DFT results

CdCl2 (R-3m), +3% biaxial strain in the (0001) plane
functional: PBE+D3(BJ)
electron effective mass m*: 0.37 m_0

Cs2LiVO4 (No. 36), +2% biaxial strain in the (001) plane, other dimensions held
functional: PBEsol
remark: doubtful
electron effective mass m*: 3.97 m_0

Ga4P2AsSb (No. 82), +0.8% biaxial strain in the (110) plane
functional: PBE
electron effective mass m*: 0.06 m_0

Sc2PbSnO6 (R3)
functional: r²SCAN
electron effective mass m*: 0.78 m_0

Ca4NSbBr2 (No. 119), at 1 GPa
functional: revPBE+D3(BJ)
electron effective mass m*: 0.41 m_0

ordered In0.25Sc0.75N (No. 187)
functional: RPBE
electron effective mass m*: 0.25 m_0

Ba4InNbO8 (No. 12)
functional: r²SCAN
remark: doubtful
electron effective mass m*: 2.27 m_0

ordered Bi2S1.5Te1.5 (No. 8), +0.8% biaxial strain in the (100) plane
functional: PBE+D3(BJ)
electron effective mass m*: 0.27 m_0

GdGa2AlO6 (Cm)
functional: PBEsol
electron effective mass m*: 0.31 m_0

HfZr2SiO8 (No. 82)
functional: LDA
remark: doubtful
electron effective mass m*: 2.60 m_0

ordered Hf0.5Zr0.5O2 (No. 115), +1.6% uniaxial strain along [110], other dimensions held
functional: r²SCAN
electron effective mass m*: 0.90 m_0

RbKMnF4 (No. 107), +3% biaxial strain in the (100) plane
functional: LDA
electron effective mass m*: 0.49 m_0

SnSi2C3 (P3m1)
functional: r²SCAN+D3(BJ)
electron effective mass m*: 0.31 m_0

Al5InGa2Sb2As6 (No. 6)
functional: PBE+rVV10L
electron effective mass m*: 0.06 m_0

Na3YF6 (No. 225)
functional: AM05
electron effective mass m*: 0.60 m_0

hexagonal BN, at 1 GPa
functional: PBE
electron effective mass m*: 0.48 m_0